Computed values

a free-standing (010) film of 6 cation layers cut from polar orthorhombic (Pca21) ZrO2, polar axis c, with 1 HCl taken up on each face per 27 Å² cell by HSE06 on r2SCAN+rVV10 geometries (remark: not checked against measurements; the bare film is only metastable) → energy change from the bare film (per HCl taken up, negative if favorable) -1.861 eV
free-standing (001) slab of polar orthorhombic (Pca21) Hf0.5Zr0.5O2 with 3 cation layers, polar axis [001], Hf planes alternating with Zr planes, adsorbed F⁻ (positive face) and F on O sites (negative face), each at a coverage of 1 per 26 Å² by r2SCAN on r2SCAN+rVV10 geometries (remark: not checked against measurements; the bare film is only metastable) → energy change from the bare film (per pair of charges put on the faces, taking up HF and giving off H2O, negative if favorable) -4.133 eV